Calculated properties

Compound & System & Method & Remark & net GPC (Ir, 400 °C) [atoms/nm²] \\
\hline
thermal ALD of Ir on Ir(100) from Ir(hfac)(CO)2, then O3 & doses: 10 Pa for 2 s then 100 Pa for 10 s, with 5 s purges, hfac: hexafluoroacetylacetonate & a mean-field microkinetic model on rev-vdW-DF2 (worse than guessing on published processes) & this model missed its lab check; the model has no sink for the precursor's carbon, so any that stays limits growth; etching; that may be false, as this functional puts deposition too far uphill; the outcome rests on a by-product's vapour pressure, which is very unsure; etching may be this functional's error & -6.7 \\